DFT results

With MACE-MPA-0 (machine-learned potential), we obtain for v_Y[0] in cubic intermetallic YTh3 [Pm-3m, cubic] (supercell size: 32 atoms, chemical potential limit: Th-rich) a formation energy of 2.13 eV.
With DFT-PBE, we obtain for rhombohedral indium oxide (remark: doubtful: it includes the strain energy of another functional's geometry) a formation energy of -1.55 eV/atom. Measurements on In2O3 (R-3c) find a formation enthalpy of -925.92 kJ/mol (α, 298 K).
Calculations on v_Pb[0] (next to 4 Ge) in tetragonal GePb2 [I-4m2, tetragonal] (supercell size: 30 atoms, chemical potential limit: Pb-rich) with DFT-PBE yield a formation energy of 1.05 eV.
With PET-MAD-S 1.6 (machine-learned potential), we obtain for Bi substituting for Zr in ZrTiH4 [C2/m] (1 in 4) (remark: doubtful) a substitution energy of 3.93 eV.
Calculations on RbKZn2F6 [Fm-3m] with DFT-PBE yield a transverse speed of sound in a polycrystal of 2.812 km/s and an elastic Debye temperature of 383.8 K.
Calculations on the (010) surface of Ca2GaSb [Amm2] (9.2 Å film) with PET-OMAD-S (machine-learned potential) yield a surface energy of 0.74 J/m2.
With DFT-r2SCAN, we obtain for a neutral Si-on-Ge antisite in GeSi3O8 [P2/m] (48-atom cell) a mean outward shift of the defect site's first shell of neighbours of -0.070 Å and a largest shift of a host atom of 0.080 Å.
Calculations on a neutral C interstitial in hexagonal Ta5Si3 [P63/mcm] (32-atom cell) with DFT-PBEsol yield a largest shift of a host atom of 0.064 Å.
Calculations on trigonal Zr3Ta3Al2C4 (zirconium tantalum aluminum carbide) [P-3m1, trigonal] with PET-MAD-S 1.6 (machine-learned potential) yield a shear modulus (Hill average) of 108.5 GPa, a Young's modulus (Hill average) of 264.8 GPa, an elastic constant C11 of 301.5 GPa, an elastic constant C12 of 85.33 GPa, an elastic constant C13 of 109.9 GPa and an elastic constant C33 of 213.9 GPa.
Calculations on FeB-type MnB [Pnma] with vdW-DF-C09 yield a density of states within about 0.2 eV of the Fermi level of 0.658 states/eV per atom, a spin polarisation near the Fermi level of 28.63 % and a largest spin moment on one atom of 1.653 μB.
With DFT-PBE, we obtain for Lu_Zr (8-fold site) in tetragonal HfZr2TiO8 (hafnium zirconium titanium oxide) [I-4, tetragonal] (doped with 25% lutetium) (remark: doubtful: the moment doesn't fit the electron count, so bands are partly filled on this k-mesh) a net spin moment of the cell of 0.853 μB and a largest spin moment on one atom of 0.058 μB.
Calculations on Ag_Ca[0] in orthorhombic intermetallic CaAg [Cmcm, orthorhombic] (supercell size: 24 atoms, chemical potential limit: Ag-rich) with DFT-PBE (remark: doubtful: it includes the strain energy of another functional's geometry) yield a formation energy of 0.24 eV.
With PBEsol+D3(BJ), we obtain for a (010)-oriented orthorhombic HgCd2STe2 surface [Imm2, orthorhombic] (8.9 Å thick) an ionization potential of 5.28 eV.
With DFT-PBE, we obtain for orthorhombic HfTiN (hafnium titanium nitride) [Pmn2_1, orthorhombic] a density of states within about 0.2 eV of the Fermi level of 0.448 states/eV per atom.
Calculations on the (100) surface of tetragonal Pb4SnSe5 (lead tin selenide) [I4/mmm, tetragonal] (6.6 Å thick) with DFT-PBE yield a surface energy of 0.46 J/m2.
With HSE03, we obtain for a (010)-oriented orthorhombic GaIn2As2Sb surface [Imm2, orthorhombic] (6.5 Å thick) an ionization potential of 4.76 eV.